At the HSE06 with spin–orbit coupling level, an InGaP (In fraction 0.9375)/InAlAs (In fraction 0.6875) heterostructure on In₀.₆₂₅Al₀.₃₇₅As(001) shows a conduction band lineup (In₀.₆₈₇₅Al₀.₃₁₂₅As measured from In₀.₉₃₇₅Ga₀.₀₆₂₅P) of -0.0433 eV, a valence band lineup (In₀.₉₃₇₅Ga₀.₀₆₂₅P measured from In₀.₆₈₇₅Al₀.₃₁₂₅As) of -0.250 eV, a calculated band gap E_g of In₀.₉₃₇₅Ga₀.₀₆₂₅P of 1.28 eV and a calculated band gap E_g of In₀.₆₈₇₅Al₀.₃₁₂₅As of 0.990 eV.
At the HSE06 with spin–orbit coupling level, an InAs/In₀.₂₅Al₀.₃₁₂₅Ga₀.₄₃₇₅Sb heterostructure on AlSb(110) shows a conduction band lineup (In₀.₂₅Al₀.₃₁₂₅Ga₀.₄₃₇₅Sb measured from InAs) of 1.20 eV, a valence band lineup (InAs measured from In₀.₂₅Al₀.₃₁₂₅Ga₀.₄₃₇₅Sb) of -0.511 eV, a calculated band gap E_g of InAs of 0.135 eV and a calculated band gap E_g of In₀.₂₅Al₀.₃₁₂₅Ga₀.₄₃₇₅Sb of 0.828 eV.
According to HSE06 with spin–orbit coupling, AlAs0.1875P0.8125/In0.3125Al0.625Ga0.0625As0.25P0.75 on AlAs0.375P0.625(001) has a conduction band lineup (In₀.₃₁₂₅Al₀.₆₂₅Ga₀.₀₆₂₅As₀.₂₅P₀.₇₅ measured from AlAs₀.₁₈₇₅P₀.₈₁₂₅) of 0.251 eV, a valence band lineup (AlAs₀.₁₈₇₅P₀.₈₁₂₅ measured from In₀.₃₁₂₅Al₀.₆₂₅Ga₀.₀₆₂₅As₀.₂₅P₀.₇₅) of -0.362 eV, a calculated band gap E_g of AlAs₀.₁₈₇₅P₀.₈₁₂₅ of 2.08 eV and a calculated band gap E_g of In₀.₃₁₂₅Al₀.₆₂₅Ga₀.₀₆₂₅As₀.₂₅P₀.₇₅ of 1.97 eV.
At the a dielectric-dependent hybrid with spin–orbit coupling level, a Ba₀.₅Ca₀.₅TiO₃/CaHf₀.₅Ti₀.₅O₃ heterostructure on LaGaO₃(001) (remark: this method failed a lab check: barrier for electrons) shows a conduction band lineup (CaHf₀.₅Ti₀.₅O₃ measured from Ba₀.₅Ca₀.₅TiO₃) of 1.08 eV.
At the HSE06 with spin–orbit coupling level, an In₀.₃₇₅Al₀.₃₇₅Ga₀.₂₅P₀.₆₈₇₅Sb₀.₃₁₂₅/InAsP (P fraction 0.125) heterostructure on InP(001) shows a conduction band lineup (InAs₀.₈₇₅P₀.₁₂₅ measured from In₀.₃₇₅Al₀.₃₇₅Ga₀.₂₅P₀.₆₈₇₅Sb₀.₃₁₂₅) of -0.967 eV, a valence band lineup (In₀.₃₇₅Al₀.₃₇₅Ga₀.₂₅P₀.₆₈₇₅Sb₀.₃₁₂₅ measured from InAs₀.₈₇₅P₀.₁₂₅) of -0.0489 eV, a calculated band gap E_g of In₀.₃₇₅Al₀.₃₇₅Ga₀.₂₅P₀.₆₈₇₅Sb₀.₃₁₂₅ of 1.46 eV and a calculated band gap E_g of InAs₀.₈₇₅P₀.₁₂₅ of 0.447 eV.
At the HSE06 with spin–orbit coupling level, an In₀.₁₈₇₅Ga₀.₈₁₂₅As₀.₃₇₅P₀.₆₂₅/GaAsP (P fraction 0.1875) heterostructure on GaAs(001) shows a conduction band lineup (GaAs₀.₈₁₂₅P₀.₁₈₇₅ measured from In₀.₁₈₇₅Ga₀.₈₁₂₅As₀.₃₇₅P₀.₆₂₅) of -0.0647 eV, a valence band lineup (In₀.₁₈₇₅Ga₀.₈₁₂₅As₀.₃₇₅P₀.₆₂₅ measured from GaAs₀.₈₁₂₅P₀.₁₈₇₅) of -0.165 eV, a calculated band gap E_g of In₀.₁₈₇₅Ga₀.₈₁₂₅As₀.₃₇₅P₀.₆₂₅ of 1.69 eV and a calculated band gap E_g of GaAs₀.₈₁₂₅P₀.₁₈₇₅ of 1.46 eV.
At the HSE06 with spin–orbit coupling level, GaSb/In0.875Ga0.125As0.5Sb0.5 on GaSb(001) shows a conduction band lineup (In₀.₈₇₅Ga₀.₁₂₅As₀.₅Sb₀.₅ measured from GaSb) of -0.589 eV, a valence band lineup (GaSb measured from In₀.₈₇₅Ga₀.₁₂₅As₀.₅Sb₀.₅) of 0.122 eV, a calculated band gap E_g of GaSb of 0.589 eV and a calculated band gap E_g of In₀.₈₇₅Ga₀.₁₂₅As₀.₅Sb₀.₅ of 0.122 eV.
At the HSE06 with spin–orbit coupling level, an InAlAs (In fraction 0.6875)/InAs heterostructure on In₀.₆₈₇₅Al₀.₃₁₂₅As(001) shows a conduction band lineup (InAs measured from In₀.₆₈₇₅Al₀.₃₁₂₅As) of -0.422 eV, a valence band lineup (In₀.₆₈₇₅Al₀.₃₁₂₅As measured from InAs) of -0.240 eV, a calculated band gap E_g of In₀.₆₈₇₅Al₀.₃₁₂₅As of 0.980 eV and a calculated band gap E_g of InAs of 0.318 eV.
At the HSE06 with spin–orbit coupling level, a SiGe (Ge fraction 0.0625)/SiGe (Ge fraction 0.34375) heterostructure on Si₀.₉₆₈₇₅Sn₀.₀₃₁₂₅(001) shows a conduction band lineup (Si₀.₆₅₆₂₅Ge₀.₃₄₃₇₅ measured from Si₀.₉₃₇₅Ge₀.₀₆₂₅) of 0.166 eV, a valence band lineup (Si₀.₉₃₇₅Ge₀.₀₆₂₅ measured from Si₀.₆₅₆₂₅Ge₀.₃₄₃₇₅) of -0.251 eV, a calculated band gap E_g of Si₀.₉₃₇₅Ge₀.₀₆₂₅ of 1.04 eV and a calculated band gap E_g of Si₀.₆₅₆₂₅Ge₀.₃₄₃₇₅ of 0.951 eV.
At the HSE06 with spin–orbit coupling level, ZnS0.4375Te0.5625/Cd0.125Mg0.875S0.75Se0.0625Te0.1875 on Zn0.9375Cd0.0625Se(001) shows a conduction band lineup (Cd₀.₁₂₅Mg₀.₈₇₅S₀.₇₅Se₀.₀₆₂₅Te₀.₁₈₇₅ measured from ZnS₀.₄₃₇₅Te₀.₅₆₂₅) of -0.00686 eV, a valence band lineup (ZnS₀.₄₃₇₅Te₀.₅₆₂₅ measured from Cd₀.₁₂₅Mg₀.₈₇₅S₀.₇₅Se₀.₀₆₂₅Te₀.₁₈₇₅) of 0.801 eV, a calculated band gap E_g of ZnS₀.₄₃₇₅Te₀.₅₆₂₅ of 1.99 eV and a calculated band gap E_g of Cd₀.₁₂₅Mg₀.₈₇₅S₀.₇₅Se₀.₀₆₂₅Te₀.₁₈₇₅ of 2.79 eV.
At the HSE06 with spin–orbit coupling level, an In₀.₆₂₅Al₀.₁₂₅Ga₀.₂₅As₀.₁₂₅P₀.₈₇₅/InAlAs (In fraction 0.625) heterostructure on In₀.₆₂₅Al₀.₃₇₅As(001) shows a conduction band lineup (In₀.₆₂₅Al₀.₃₇₅As measured from In₀.₆₂₅Al₀.₁₂₅Ga₀.₂₅As₀.₁₂₅P₀.₈₇₅) of -0.109 eV, a valence band lineup (In₀.₆₂₅Al₀.₁₂₅Ga₀.₂₅As₀.₁₂₅P₀.₈₇₅ measured from In₀.₆₂₅Al₀.₃₇₅As) of -0.0701 eV, a calculated band gap E_g of In₀.₆₂₅Al₀.₁₂₅Ga₀.₂₅As₀.₁₂₅P₀.₈₇₅ of 1.31 eV and a calculated band gap E_g of In₀.₆₂₅Al₀.₃₇₅As of 1.13 eV.
According to HSE06 with spin–orbit coupling, Mg0.25Zn0.75O/ZnO on ZnO(0001) has a conduction band lineup (ZnO measured from Mg₀.₂₅Zn₀.₇₅O) of -0.362 eV, a calculated band gap E_g of Mg₀.₂₅Zn₀.₇₅O of 3.04 eV and a calculated band gap E_g of ZnO of 2.47 eV.
At the HSE06 with spin–orbit coupling level, a GaSb/In₀.₆₈₇₅Al₀.₃₁₂₅As₀.₉₃₇₅Sb₀.₀₆₂₅ heterostructure on GaSb(001) shows a conduction band lineup (In₀.₆₈₇₅Al₀.₃₁₂₅As₀.₉₃₇₅Sb₀.₀₆₂₅ measured from GaSb) of -0.509 eV, a valence band lineup (GaSb measured from In₀.₆₈₇₅Al₀.₃₁₂₅As₀.₉₃₇₅Sb₀.₀₆₂₅) of 0.552 eV, a calculated band gap E_g of GaSb of 0.589 eV and a calculated band gap E_g of In₀.₆₈₇₅Al₀.₃₁₂₅As₀.₉₃₇₅Sb₀.₀₆₂₅ of 0.632 eV.
According to HSE06 with spin–orbit coupling, a Cd₀.₀₆₂₅Mg₀.₉₃₇₅Se₀.₆₈₇₅Te₀.₃₁₂₅/InAs heterostructure on InAs(110) (remark: this method failed a lab check: barrier for electrons) has a conduction band lineup (InAs measured from Cd₀.₀₆₂₅Mg₀.₉₃₇₅Se₀.₆₈₇₅Te₀.₃₁₂₅) of -1.27 eV.
At the HSE06 with spin–orbit coupling level, Hg0.125Mg0.875Se0.25Te0.75/Hg0.125Cd0.875Te on MgTe(110) shows a conduction band lineup (Hg₀.₁₂₅Cd₀.₈₇₅Te measured from Hg₀.₁₂₅Mg₀.₈₇₅Se₀.₂₅Te₀.₇₅) of -0.330 eV, a valence band lineup (Hg₀.₁₂₅Mg₀.₈₇₅Se₀.₂₅Te₀.₇₅ measured from Hg₀.₁₂₅Cd₀.₈₇₅Te) of -0.614 eV, a calculated band gap E_g of Hg₀.₁₂₅Mg₀.₈₇₅Se₀.₂₅Te₀.₇₅ of 1.95 eV and a calculated band gap E_g of Hg₀.₁₂₅Cd₀.₈₇₅Te of 1.01 eV.
At the HSE06 with spin–orbit coupling level, an Al₀.₀₆₂₅Ga₀.₉₃₇₅As₀.₁₈₇₅Sb₀.₈₁₂₅/InAs heterostructure on GaSb(001) shows a conduction band lineup (InAs measured from Al₀.₀₆₂₅Ga₀.₉₃₇₅As₀.₁₈₇₅Sb₀.₈₁₂₅) of -0.694 eV, a valence band lineup (Al₀.₀₆₂₅Ga₀.₉₃₇₅As₀.₁₈₇₅Sb₀.₈₁₂₅ measured from InAs) of 0.502 eV, a calculated band gap E_g of Al₀.₀₆₂₅Ga₀.₉₃₇₅As₀.₁₈₇₅Sb₀.₈₁₂₅ of 0.454 eV and a calculated band gap E_g of InAs of 0.263 eV.